Formula  Space group  Method  g(E_F) [per eV per atom]
YScSn  P4/nmm, no. 129  DFT (r2SCAN)  0.66
Sr2IO6  P4/mnc  DFT (r2SCAN)  0.12
Ca3Ir  Cmcm, no. 63  r²SCAN+rVV10  0.55
LaNi4Ga8  I4/mmm, no. 139  DFT (r2SCAN)  0.36
Hf2TaC3  Pnma, no. 62  DFT (r2SCAN)  0.22
ScNiGa3  Pnma, no. 62  DFT (r2SCAN)  0.39
Sc6Ge2BiSe3  C2/m, no. 12  DFT (r2SCAN)  0.23
Y2Rh2O7  Fd-3m, no. 227  DFT (r2SCAN)  0.26
Ti3Co2Si4  C2/m  DFT (r2SCAN)  0.40
Ca6Ge2NS  P2_1/c, no. 14  r²SCAN+rVV10  0.50
Ba8PdPt2In  P2/m  DFT (r2SCAN)  0.51
Cu2Au6Al  C2/m, no. 12  DFT (r2SCAN)  0.27